compound & symmetry & theory & result \\
\hline
Ba8AgO2 & C2/c & r2SCAN+rVV10 & average Bader volume of Ba 57.9 Å3; average Bader volume of Ag 58.3 Å3; average Bader volume of O 19.1 Å3 \\
CuCoPdO4 & Imma & r2SCAN+U & average Bader volume of Cu 12.3 Å3; average Bader volume of Co 7.3 Å3; average Bader volume of Pd 11.2 Å3; average Bader volume of O 10.3 Å3 \\